DFT results

The C-F pair, with C interstitial and F substituting off-center for Rh, in Rh in Fm-3m, #225 (108-site supercell, 3.75 Å apart, sharing no host neighbours, C beside 6 Rh, F beside 3 Rh) was studied in DFT-r2SCAN, where its offset Δr(F) from the lattice site equals 0.51 Å.